Simulation summary

## a-HfO2 (6.7 OH/nm²), reaction O-H* + ZrCl4 → O-ZrCl3* + HCl at a full inhibitor layer of (dimethylamino)trimethylsilane (bound by SiMe3(NMe2) + H* → SiC3H9* + C2H7N; 2.5 per nm²), 1.19 nm² cell
r²SCAN+rVV10 results
remark: one patch of a glass that a learned potential made
q_Bader of the reacting H atom at the transition state: 0.42 e
q_Bader of the reacting Zr atom at the transition state: 2.52 e
q_Bader of the reacting Cl atom at the transition state: -0.45 e

## amorphous Al2O3 with 7.2 OH per nm², reaction MoCl5 → MoCl4* + Cl* at a full inhibitor layer of octylphosphonic acid (bound by OctPO3H2 → OctPO3H2*; 4.5 per nm²), less one molecule per cell,, 1.11 nm² cell
HSE06-D3(BJ)//r²SCAN+rVV10 results
remark: not checked against measurements; an unconfirmed saddle; one patch of a glass that a learned potential made; the reference layer relaxed to a lower form; the slab has a lower form
saddle-point energy relative to the isolated reactants: 0.74 eV
activation energy E_a referenced to the adsorbed state: 1.85 eV
ΔE‡ shift of the TS level by the inhibitor (inhibited − uninhibited, best site on each): 2.71 eV

## bare (100) face of TiN, reaction C5HF6O2* + H2 → Hhfac + H* at a full inhibitor layer of hexafluoroacetylacetone (enol) (bound by Hhfac → C5HO2F6* + ½ H2; 2.8 per nm²), 1.78 nm² cell
optB88-vdW//r²SCAN+rVV10 results
remark: r2SCAN+rVV10 missed its lab check on layers' densities and losses; a higher saddle may lie on the way; an unconfirmed saddle; its electronic state is in doubt
activation energy E_a referenced to the adsorbed state: 1.61 eV
saddle-point energy relative to the isolated reactants: 1.41 eV

## bare ruthenium(0001), tetrakis(tert-butoxo)hafnium adsorbed on a full inhibitor layer of (dimethylamino)trimethylsilane (bound by SiMe3(NMe2) → SiC5H14N* + ½ H2; 1.9 per nm²), 1.57 nm² cell
optB88-vdW//r²SCAN+rVV10 results
remark: not checked against measurements
adsorption energy of the intact molecule, negative when bound: -1.03 eV